DFT results

reaction CH3C(O)OOH + SiF(OH)2(GeH3) → CH3COOH + SiF(OH)2(OGeH3) in aqueous solution, undissociated species, c = 1 mol/L, pure H2O as implicit solvent only
functional: PBE0-D3(BJ)/SMD//B3LYP-D4
remark: checked against only a few measurements
free-energy change ΔG from reactants to products at 25 °C: -452.1 kJ/mol